With HSE06, we obtain for ZrTi<sub>2</sub>PdNi<sub>3</sub>P<sub>4</sub> [Pm, no. 6] (remark: doubtful: it includes the strain energy of another functional's geometry) an energy of mixing from Zr3PdNi3P4 and Ti3PdNi3P4 in the Pm structure of 18.77 meV/atom.